Calculated properties

According to PBEsol on rescaled RPBE geometries, a bromine interstitial in Co [Fm-3m, No. 225] (ferromagnetic, most stable site, Br taken from HBr with release of H2) (remark: not checked against measurements; the small cell strains the interstitial, raising its energy) has a dissolution energy neglecting zero-point vibrations of 6.25 eV and a solution energy including RPBE zero-point energy of 6.26 eV.

At the r2SCAN+rVV10 level, the band of the C-H stretch of CH bonded to two C and Rh (the higher in wavenumber of 2 such; 4 modes per cell) at the reacting site after the step RuCp2 → Ru(C5H5)* + C5H5* on bare (111)-oriented Rh (1.0 nm² cell) (remark: such values missed their lab check in r2SCAN+rVV10; the product may have lower forms) shows a mean harmonic wavenumber weighted by IR intensity of 3164 cm⁻¹, a ν_anh (Morse estimate) of 3033 cm⁻¹ and a harmonic freq. (deuterated, H → D) of 2342 cm⁻¹.

At the HSE06 on r2SCAN+rVV10 geometries level, 2H-MoSe₂ (P63/mmc) substitutionally doped with chlorine to 6.7×10²⁰ cm⁻³ (2.08% of the selenium sites) (bulk layered crystal, periodic array of neutral dopants, at the undoped r2SCAN+rVV10 lattice, site symmetry 3m, no spin-orbit coupling) (remark: this method missed its lab check; another form is close in energy, and other methods may prefer it) shows a computed shift in band-gap energy when the undoped host is given as many electrons, balanced by a uniform positive background charge of -0.014 eV.

At the DFT-HSE06 level, near-interface oxygen vacancy in a-La₂O₃/a-SiO₂ (2.2 Å into the amorphous La2O3 from interface 2, at a site bonded to 4 La) (remark: one site in one model; the glass itself may hold the carrier; a nearby site is lower; a lower state of another sort isn't counted; this method missed its lab check; includes rebonding) shows a vertical charge transition level above the VBM of amorphous La₂O₃ (charge +1 → 0) of 4.76 eV, a reorganisation energy released in charge state 0 after vertical charge transition from +1 of 0.83 eV, a vertical charge transition level above the VBM of amorphous La₂O₃ (charge 0 → +1) of 3.06 eV, a reorganisation energy released in charge state +1 after vertical charge transition from 0 of 0.88 eV and a mass-weighted structural difference between the equilibrium geometries in charge states +1 and 0 of 11.0 amu^½ Å.

At the DFT-r2SCAN level, an O atom (bonded to 2 In, 1 Ga and 1 Zn; 2.52 Å from the defect) at an O vacancy holding two H (charge 0; as two H on metals; the missing O was bonded to 2 In and 1 Ga; nearest metals In at 1.8 Å, In at 2.1 Å, Ga at 2.9 Å, In at 3.2 Å and In at 3.5 Å) in amorphous In-Ga-Zn-O (In:Ga:Zn = 10:1:1) (remark: such values missed their lab check; a learned potential made the glass) shows a ¹⁷O QCC (C_Q) of 2.99 MHz and a quadrupole asymmetry parameter η of 0.62.

At the DFT (LDA) level, perovskite-type BaZrO₃ with 2 Ga on the Zr sublattice and 1 vacancy on the O sublattice per 8 formula units (lowest arrangement found, stress-free, space group Amm2, pseudocubic axes a ≤ b ≤ c, single domain at 0 K and fixed strain) (remark: the same calculation in r2SCAN+rVV10 missed its lab check) shows a mean zero-frequency dielectric permittivity ε(0) of 37.8, a static dielectric constant along a of 34.0, an ε_b(0) of 34.0 and a total (ionic + electronic) dielectric constant in the c direction of 45.6.

According to r2SCAN molecular dynamics, the recoil ejection of Cl from the surface of Si₀.₅Ge₀.₅ (100) (2×1) dimer-reconstructed surface, one H per dimer atom, partly Cl-substituted (4.9 Cl/nm² in place of H) (kick along the outward normal to the Cl atom, which has 1 Cl-Ge bond to the surface and is outermost, 1.22 nm² cell at 0 K, one trajectory after a recoil of 3.997 eV) has a local moment μ_Cl (within atomic spheres, t = 13.2 fs) of 0.00 Bohr magnetons, a local moment μ_Cl (within atomic spheres, t = 26.4 fs) of 0.00 Bohr magnetons, a local moment μ_Cl (within atomic spheres, t = 41.8 fs) of 0.00 Bohr magnetons, a local moment μ_Cl (within atomic spheres, t = 63.8 fs) of 0.41 Bohr magnetons and a local moment μ_Cl (within atomic spheres, t = 90.2 fs) of 0.48 Bohr magnetons.

At the r2SCAN+rVV10 level, the reaction Al-N + CH3OH → Al-OCH3 + H-N of one molecule with one Al-N bond in a-AlN (at one 1.87 Å bond picked as typical, with the attacked Al bonded to 4 N, and the leaving N to 3 Al at angles of 110° and 114° to the bond) (remark: this method missed its lab check on reaction energies; a learned potential made the glass; other bonds change too; the search is unsure in glasses with a metal; the molecule splits at another bond first; the attacked bond doesn't fully break) shows a Δ_rG at 25 °C and gas partial pressures of 1 bar each of 4.86 eV, a Δ_rG at 400 °C and gas partial pressures of 1 bar each of 5.67 eV and a Δ_rG at 900 °C and gas partial pressures of 1 bar each of 6.72 eV.

At the HSE06 at r2SCAN's lattice level, a magnesium vacancy paired with substitutional boron on the magnesium site in B1 MgO (charge -1, Cs symmetry, local vibrational mode: the 2nd highest of 4) (remark: its lab check passed, but had no case like this) shows a harmonic vibrational wavenumber of 1072 cm⁻¹.

According to DFT-r2SCAN, interstitial boron diffusion in zircon-type ZrSiO₄ (path: the lowest for long-range travel, charge -1) (remark: a rival form or path lies close; not checked against measurements) has a pressure derivative of the migration barrier, dE_m/dP of -3.8 Å^3, a strain derivative of the migration barrier for biaxial strain in the (001) plane (tensile positive) of 64 meV/%, a minimum strain derivative of the migration barrier over orientations, uniaxial stress along [100] (tensile strain positive) of 7 meV/% and a maximum strain derivative of the migration barrier over orientations, uniaxial stress along [100] (tensile strain positive) of 54 meV/%.

According to RPBE//rev-vdW-DF2, the reaction Si2H6* → SiH3SiH2* + H* on Si-terminated CoSi2(111) precovered with 0.7 iPr-dad per nm² (1.49 nm² cell, iPr-dad: 1,4-diisopropyl-1,4-diazabutadiene) has a reverse E_a relative to isolated adsorbed products of 1.47 eV and a transition-state energy referenced to the vapor-phase reactant of 0.82 eV.

At the DFT-PBEsol level, Mo substitutional for Cu at the θ-CuAl₂ (211) twin boundary (one solute atom per 0.74 nm²) (remark: not checked against measurements; may depend strongly on the coverage) shows a change in ideal work of separation per segregant atom, Rice-Wang thermodynamic model, segregant remaining at its as-fractured site (negative if embrittling) of 0.20 eV.

According to r2SCAN+rVV10, the band of the rock of CH3 bonded to N (the 2nd highest in wavenumber of 3 such; one mode per cell) at the reacting site after the step SiMe3(NMe2) → SiMe3* + NMe2* on bare (110)-oriented W (1.1 nm² cell) (remark: not checked against measurements; the product may have lower forms) has an IR band intensity per simulation cell (electric field along the surface normal) of 0.0 km/mol.

At the r2SCAN+rVV10 level, the band of the scissor of CH2 bonded to C and N (mixed with the scissor of CH2 bonded to two C; 3 modes per cell) at the reacting site after the step O-H* + SiMe3(NC4H8) → O-SiMe2(NC4H8)* + CH4 on OH-terminated α-cristobalite SiO₂(101) with 4.9 single Si-OH groups per nm² (1.6 nm² cell) (remark: such values missed their lab check in r2SCAN+rVV10; the product may have lower forms) shows a harmonic wave number of the lowest-energy mode in the band of 1489 cm⁻¹ and a ν̃_harm of the band's highest-wavenumber component of 1508 cm⁻¹.

According to DD-PBE0 on HSE06 geometries, Be on Ga's site next to In on Ga's site in β-Ga2O3 [C2/m] (charge 0, spin 1/2, on the Ga site with 4 O at a mean 1.84 Å and the Ga site with 6 O at a mean 2.00 Å, about C1 symmetry) has a total net spin on beryllium atoms of -0.01 electrons, a total net spin on gallium atoms of -0.01 electrons, a total net spin on indium atoms of 0.00 electrons and a total net spin on oxygen atoms of 1.02 electrons.

At the DFT-r2SCAN level, an extra Ga atom in densified amorphous SiO₂ (charge 0, mean over cells' lowest sites) (remark: this method missed its lab check; the glass is a bond-switching model) shows a d_min(Ga–X), X = any neighbouring atom of 2.25 angstrom.